When a C atom (in C13H17HfO; bonded to 3 H and C; C-C 1.49 Å) of reacted Hf(MeCp)2Me(OMe) (split into C13H17HfO (on Ru) and CH3 (on Ru)) on clean Ru(0001) (coverage 0.63 × 10¹⁴ cm⁻²) is calculated with PBEsol ΔSCF on r2SCAN+rVV10 geometries (remark: its lab check passed, but had no case like this; other products may be lower), the C 1s core-level binding energy (CLBE, Fermi-level reference, aligned to one measured peak) is 284.82 eV.

We ran r2SCAN ΔSCF on r2SCAN+rVV10 geometries on a C atom (bonded to 3 H and Si; C-Si 1.84 Å) of intact adsorbed SiMe3(OEt) on dried amorphous SiO₂ substrate with exposed, strained silicon sites and 1.4 × 10¹⁴ free OH groups per cm² (coverage 0.69 × 10¹⁴ cm⁻²) (remark: its lab check passed, but had no case like this; one small patch, and a learned potential made the glass; the surface is metastable, as it has a lower form) and found that its carbon 1s ionisation energy referred to the adsorbate-free surface's vacuum level after calibration against a single measured line is 289.90 eV.

When a C atom (in C6H17HfN2O; bonded to 3 H and N; one of 2 alike) of the adsorbed product of the step O-Hf(NEtMe)3* + H2O → O-Hf(NEtMe)2(OH)* + HNEtMe (earlier: Hf(NEtMe)4 binds at O-H and loses NEtMe as HNEtMe) on surface-hydroxylated m-HfO₂(1̄11) (2.3 OH_t and 2.3 OH_br per nm²) (coverage 0.76 × 10¹⁴ cm⁻²) is calculated with PBEsol ΔSCF on r2SCAN+rVV10 geometries (remark: its lab check passed, but had no case like this; the product may have lower forms), the carbon 1s ionisation energy referred to the adsorbate-free surface's vacuum level after calibration against a single measured line is 290.71 eV.

When a C atom (bonded to 2 H, C and Zn, and to Mo of the surface) of intact adsorbed ZnEt2 on Mo(110) with one threefold-site O atom per two top-layer Mo atoms (2×1 periodicity) (coverage 0.89 × 10¹⁴ cm⁻²) is calculated with PBEsol ΔSCF on r2SCAN+rVV10 geometries (remark: its lab check passed, but had no case like this; at best metastable, as a reacted form is lower), the C 1s core-level binding energy (CLBE, Fermi-level reference, aligned to one measured peak) is 283.47 eV.